Simulation summary

With r2SCAN+U, we obtain for Ba$_{2}$CoAs$_{2}$O$_{8}$ [P$\bar{1}$] (at 600 K) a lattice thermal conductivity within one 100 nm grain (a) of 1.3 W/(m K), a lattice thermal conductivity within one 100 nm grain (b) of 0.91 W/(m K) and a lattice thermal conductivity within one 100 nm grain (c) of 0.87 W/(m K).

With r²SCAN, we obtain for TiCu$_{4}$Te$_{4}$ [I$\bar{4}$2m] (at 300 K) a lattice thermal conductivity within one 100 nm grain (a) of 2.1 W/(m K), a lattice thermal conductivity within one 100 nm grain (b) of 2.1 W/(m K) and a lattice thermal conductivity within one 100 nm grain (c) of 1.8 W/(m K).

With r²SCAN, we obtain for ErNaO$_{2}$ [R$\bar{3}$m] (at 300 K) a lattice thermal conductivity within one 100 nm grain (a) of 8.9 W/(m K), a lattice thermal conductivity within one 100 nm grain (b) of 8.9 W/(m K) and a lattice thermal conductivity within one 100 nm grain (c) of 2.6 W/(m K).

Calculations on Bi$_{2}$Se$_{2}$S [R3m] (at 300 K) with r2SCAN+rVV10 yield a lattice thermal conductivity within one 100 nm grain (a) of 1.9 W/(m K), a lattice thermal conductivity within one 100 nm grain (b) of 1.9 W/(m K) and a lattice thermal conductivity within one 100 nm grain (c) of 0.34 W/(m K).

With r²SCAN, we obtain for VTaCu$_{6}$S$_{8}$ [P$\bar{4}$m2] (at 600 K) a lattice thermal conductivity within one 100 nm grain (a) of 1.5 W/(m K), a lattice thermal conductivity within one 100 nm grain (b) of 1.5 W/(m K) and a lattice thermal conductivity within one 100 nm grain (c) of 1.5 W/(m K).

Calculations on Pd$_{3}$Cs$_{2}$S$_{4}$ [Fmmm] (at 600 K) with r2SCAN+rVV10 yield a lattice thermal conductivity within one 100 nm grain (a) of 1.9 W/(m K), a lattice thermal conductivity within one 100 nm grain (b) of 1.8 W/(m K) and a lattice thermal conductivity within one 100 nm grain (c) of 0.29 W/(m K).

With r2SCAN+U, we obtain for Fe$_{4}$NiCuO$_{8}$ [C2/m] (at 300 K) a lattice thermal conductivity within one 100 nm grain (a) of 8.1 W/(m K), a lattice thermal conductivity within one 100 nm grain (b) of 11 W/(m K) and a lattice thermal conductivity within one 100 nm grain (c) of 9.7 W/(m K).

With r²SCAN, we obtain for RhSbS [Pca21] (at 300 K) a lattice thermal conductivity within one 100 nm grain (a) of 8.7 W/(m K), a lattice thermal conductivity within one 100 nm grain (b) of 7.1 W/(m K) and a lattice thermal conductivity within one 100 nm grain (c) of 9.9 W/(m K).

Calculations on ordered K$_{0.25}$Li$_{0.75}$BO$_{2}$ [R$\bar{3}$] (at 600 K) with r²SCAN yield a lattice thermal conductivity within one 100 nm grain (a) of 1.5 W/(m K), a lattice thermal conductivity within one 100 nm grain (b) of 1.5 W/(m K) and a lattice thermal conductivity within one 100 nm grain (c) of 1.2 W/(m K).

With r²SCAN, we obtain for BaAg2SnS4 [I222] (at 300 K) a lattice thermal conductivity within one 100 nm grain (a) of 0.66 W/(m K), a lattice thermal conductivity within one 100 nm grain (b) of 0.44 W/(m K) and a lattice thermal conductivity within one 100 nm grain (c) of 0.48 W/(m K).

With r2SCAN+U, we obtain for Fe$_{5}$O$_{8}$ [C2/m] (at 300 K) a lattice thermal conductivity within one 100 nm grain (a) of 3.3 W/(m K), a lattice thermal conductivity within one 100 nm grain (b) of 5.0 W/(m K) and a lattice thermal conductivity within one 100 nm grain (c) of 5.4 W/(m K).

With r2SCAN+rVV10, we obtain for SrGa$_{2}$Se$_{4}$ (strontium selenogallate) [Cccm] (at 600 K) a lattice thermal conductivity within one 100 nm grain (a) of 1.6 W/(m K), a lattice thermal conductivity within one 100 nm grain (b) of 0.87 W/(m K) and a lattice thermal conductivity within one 100 nm grain (c) of 0.81 W/(m K).

With r²SCAN, we obtain for Zr2FePdBi2 [I-42d] (at 300 K) a lattice thermal conductivity within one 100 nm grain (a) of 3.8 W/(m K), a lattice thermal conductivity within one 100 nm grain (b) of 3.8 W/(m K) and a lattice thermal conductivity within one 100 nm grain (c) of 3.7 W/(m K).

With r2SCAN+rVV10, we obtain for CrSbSe$_{3}$ (chromium antimony triselenide) [Pnma] (at 300 K) a lattice thermal conductivity within one 100 nm grain (a) of 0.91 W/(m K), a lattice thermal conductivity within one 100 nm grain (b) of 3.5 W/(m K) and a lattice thermal conductivity within one 100 nm grain (c) of 0.63 W/(m K).

With r²SCAN, we obtain for NaCrSe2 [R-3m] (at 600 K) a lattice thermal conductivity within one 100 nm grain (a) of 3.6 W/(m K), a lattice thermal conductivity within one 100 nm grain (b) of 3.6 W/(m K) and a lattice thermal conductivity within one 100 nm grain (c) of 1.2 W/(m K).

With r²SCAN, we obtain for Al$_{3}$YO$_{6}$ [C2/c] (at 300 K) a lattice thermal conductivity within one 100 nm grain (a) of 4.9 W/(m K), a lattice thermal conductivity within one 100 nm grain (b) of 4.9 W/(m K) and a lattice thermal conductivity within one 100 nm grain (c) of 7.1 W/(m K).

With r²SCAN, we obtain for MoPdBaO$_{6}$ [P312] (at 600 K) a lattice thermal conductivity within one 100 nm grain (a) of 2.0 W/(m K), a lattice thermal conductivity within one 100 nm grain (b) of 2.0 W/(m K) and a lattice thermal conductivity within one 100 nm grain (c) of 1.1 W/(m K).

With r²SCAN, we obtain for Sc$_{2}$BaSi$_{3}$O$_{10}$ [P2$_{1}$/m] (at 600 K) a lattice thermal conductivity within one 100 nm grain (a) of 2.1 W/(m K), a lattice thermal conductivity within one 100 nm grain (b) of 2.1 W/(m K) and a lattice thermal conductivity within one 100 nm grain (c) of 2.2 W/(m K).

With r2SCAN+rVV10, we obtain for TaOBr2Cl [C2/m] (at 300 K) a lattice thermal conductivity within one 100 nm grain (a) of 0.46 W/(m K), a lattice thermal conductivity within one 100 nm grain (b) of 6.2 W/(m K) and a lattice thermal conductivity within one 100 nm grain (c) of 0.39 W/(m K).

With r2SCAN+U, we obtain for HfTaVO6 [P42nm] (at 600 K) a lattice thermal conductivity within one 100 nm grain (a) of 3.7 W/(m K), a lattice thermal conductivity within one 100 nm grain (b) of 3.7 W/(m K) and a lattice thermal conductivity within one 100 nm grain (c) of 3.1 W/(m K).

Calculations on In$_{2}$CuPSe$_{2}$ [I$\bar{4}$m2] (at 600 K) with r2SCAN+rVV10 yield a lattice thermal conductivity within one 100 nm grain (a) of 2.3 W/(m K), a lattice thermal conductivity within one 100 nm grain (b) of 2.3 W/(m K) and a lattice thermal conductivity within one 100 nm grain (c) of 1.5 W/(m K).

Calculations on PdPrKO$_{3}$ [C2/m] (at 300 K) with r²SCAN yield a lattice thermal conductivity within one 100 nm grain (a) of 3.4 W/(m K), a lattice thermal conductivity within one 100 nm grain (b) of 4.1 W/(m K) and a lattice thermal conductivity within one 100 nm grain (c) of 1.2 W/(m K).

With r2SCAN+rVV10, we obtain for In$_{2}$SiTe [I$\bar{4}$2d] (at 300 K) a lattice thermal conductivity within one 100 nm grain (a) of 3.3 W/(m K), a lattice thermal conductivity within one 100 nm grain (b) of 3.3 W/(m K) and a lattice thermal conductivity within one 100 nm grain (c) of 2.5 W/(m K).

With r²SCAN, we obtain for IrSiSe [P2$_{1}$/c] (at 300 K) a lattice thermal conductivity within one 100 nm grain (a) of 8.5 W/(m K), a lattice thermal conductivity within one 100 nm grain (b) of 12 W/(m K) and a lattice thermal conductivity within one 100 nm grain (c) of 10 W/(m K).

Calculations on BaSc2(P2O7)2 [P-1] (at 600 K) with r²SCAN yield a lattice thermal conductivity within one 100 nm grain (a) of 1.5 W/(m K), a lattice thermal conductivity within one 100 nm grain (b) of 1.4 W/(m K) and a lattice thermal conductivity within one 100 nm grain (c) of 1.4 W/(m K).

Calculations on FeNiO$_{3}$ [R3] (at 300 K) with r2SCAN+U yield a lattice thermal conductivity within one 100 nm grain (a) of 7.4 W/(m K), a lattice thermal conductivity within one 100 nm grain (b) of 7.4 W/(m K) and a lattice thermal conductivity within one 100 nm grain (c) of 7.0 W/(m K).

With r²SCAN, we obtain for perovskite ZrLaO$_{2}$N (at 600 K) a lattice thermal conductivity within one 100 nm grain (a) of 1.7 W/(m K), a lattice thermal conductivity within one 100 nm grain (b) of 2.2 W/(m K) and a lattice thermal conductivity within one 100 nm grain (c) of 1.8 W/(m K).

With r²SCAN, we obtain for Sc$_{2}$SiS [R$\bar{3}$m] (at 600 K) (remark: metallic, and in good metals electrons carry most of the heat; the lattice part leaves out scattering by electrons, so may be too high) a lattice thermal conductivity within one 100 nm grain (a) of 6.2 W/(m K), a lattice thermal conductivity within one 100 nm grain (b) of 6.2 W/(m K) and a lattice thermal conductivity within one 100 nm grain (c) of 5.9 W/(m K).

With r2SCAN+U, we obtain for MoV$_{2}$F$_{8}$ [C2/m] (at 300 K) a lattice thermal conductivity within one 100 nm grain (a) of 3.7 W/(m K), a lattice thermal conductivity within one 100 nm grain (b) of 5.2 W/(m K) and a lattice thermal conductivity within one 100 nm grain (c) of 3.7 W/(m K).

Calculations on Sn$_{3}$FeCu$_{2}$S$_{8}$ [R$\bar{3}$m] (at 600 K) with r²SCAN yield a lattice thermal conductivity within one 100 nm grain (a) of 1.4 W/(m K), a lattice thermal conductivity within one 100 nm grain (b) of 1.4 W/(m K) and a lattice thermal conductivity within one 100 nm grain (c) of 0.93 W/(m K).

With r2SCAN+rVV10, we obtain for Zr$_{2}$MgK$_{2}$Se$_{6}$ [C2/m] (at 300 K) a lattice thermal conductivity within one 100 nm grain (a) of 1.6 W/(m K), a lattice thermal conductivity within one 100 nm grain (b) of 1.4 W/(m K) and a lattice thermal conductivity within one 100 nm grain (c) of 0.88 W/(m K).

With r²SCAN, we obtain for HfF4 [P42/m] (at 600 K) a lattice thermal conductivity within one 100 nm grain (a) of 2.4 W/(m K), a lattice thermal conductivity within one 100 nm grain (b) of 2.4 W/(m K) and a lattice thermal conductivity within one 100 nm grain (c) of 3.4 W/(m K).